B6 Ni12 Sr1 in R-3m, #166 by r²SCAN → magnetization M 0.00 Bohr magnetons per atom
K2BeO2 in P21/c by r²SCAN → magnetization M 0.00 Bohr magnetons per atom
Ba1 Na1 Sb1 in Pnma, #62 by HSE06 → theoretical Eg^dir 1.38 eV
theta-CuGa2 by r²SCAN → magnetization M 0.00 Bohr magnetons per atom
Sr(OH)2 in Pnma by HSE06 → theoretical Eg^dir 6.08 eV
Ga3 Ge1 Ni4 in R3, #146 by r²SCAN → magnetization M 0.00 Bohr magnetons per atom
GaN: GaN with 1 C and 1 Mg added, and 2 Ga and 1 N removed, in charge state −2, structure 6503fc by our DFT code (PBEsol) → net change in energy since the start -1.12 eV
TiN gate on 2.2 nm HfO2 with a 0.5 nm SiO2 interfacial layer and an oxygen plane incorporating 1 C and 2 N by VASP (PBE) → VT 0.166 V, log₁₀ of the gate current density Jg -3.90 A/cm², EWF 4.37 eV
Ba1 Ni1 O6 Po1 in P312, #149 by r2SCAN+rVV10 → heat of formation -1.44 eV/atom
three-coordinated fluorine with two neighboring scandium atoms in a 2.3 nm HfO2 dielectric (1 nm SiO2 underlayer, +0.2 V dipole) by VASP (PBEsol, Makov-Payne) → binding energy Eb 0.825 eV, log10 of the threshold voltage shift in mV -1.23, log10(J_gate in A/cm2) -2.42, log₁₀ of the random telegraph noise (RTN) in µV 1.90
Rh4Ga3Ge in Im-3m, (110) surface by learned potential, on a structure that it relaxed and DFT didn't → MLIP adsorption energy of C (MLIP-relaxed structure, no DFT relaxation) 3.65 eV, E_ads of CH3 (MLIP energy and geometry, no DFT relaxation) 0.85 eV, adsorption energy difference (C minus CH3) from a machine-learning interatomic potential at its own optimized geometry without DFT reoptimization 2.80 eV
Cl4 In1 Tl3 in Im-3m, #229 by r2SCAN+rVV10 → theoretical bandgap energy 1.56 eV
B1 Cl1 O1 in Pca2_1, #29 by DD-r2SCANH → theoretical bandgap energy 9.53 eV
Cl3 Rb5 Te1 in P4/mmm, #123 by r2SCAN+rVV10 → theoretical bandgap energy 1.53 eV
BaMgPF in P4/nmm by r²SCAN → theoretical Eg^dir 2.13 eV
Ge2 O1 Se6 Sr2 Zn1 in P-42_1m, #113 by r²SCAN → magnetization M 0.00 Bohr magnetons per atom
S7 Y3 in Im-3m, #229 by r²SCAN → highest magnetic moment on any atom 0.31 μB, magnetic polarization J 0.08 T, abs(P(EF)) 64 %, ferromagnetic stabilization energy relative to the lowest competing magnetic order 17 meV per magnetic atom
Rh1 Si3 Y1 in I4mm, #107, (110) surface by r²SCAN → E_surf 1.35 J/m^2
CaCo2Si2 in I4/mmm, (001) surface, no spin by r²SCAN → E_surf 1.42 J/m^2
MoS2 (dopant: Nb, doping density: 10^19.3/cm³, growth: 700 °C at anion share 0.3) by our DFT code (r2SCAN) (remark: an upper limit) → log10 of the compensating charge concentration in cm⁻³ 12
C: diamond with 1 N, 2 Si and 1 H added, and 4 C removed, in charge state −1, structure 365061 by our DFT code (PBEsol) → net change in energy since the start 0.36 eV
KHgSnF7 in P-31c by HSE06 → theoretical bandgap energy 3.90 eV
N5 Nb4 in I4/m, #87, (100) surface by r²SCAN → E_surf 1.72 J/m^2
scandium monosilicide in I4_1/amd, #141 by r²SCAN → heat of formation -0.84 eV/atom